Computed values

ordered Cd0.5Zn0.5S [P3m1]
functional: PET-OMAD-S+D3(BJ) (machine-learned potential)
K_0: 71 GPa

Mo2NbTi [P2/m]
functional: DFT (PBEsol)
calculated E_g: 0.00 eV